1. LuAg<sub>2</sub>GaS<sub>4</sub> in I-4: HSE06 hybrid DFT min. optical phonon freq. at Γ (imag. as negative) 35.41 cm-1
2. ordered Cd<sub>0.6</sub>Hg<sub>0.4</sub>S<sub>0.8</sub>Te<sub>0.2</sub> in Imm2, at 1 GPa: GGA-PBEsol min. optical phonon freq. at Γ (imag. as negative) 15.26 cm-1
3. ZrVMo in P3m1: PET-OMAD-S (machine-learned potential) min. optical phonon freq. at Γ (imag. as negative) 157.8 cm-1
4. HfV3B8 in P6/mmm: PET-OMat-S (machine-learned potential) min. optical phonon freq. at Γ (imag. as negative) 123.9 cm-1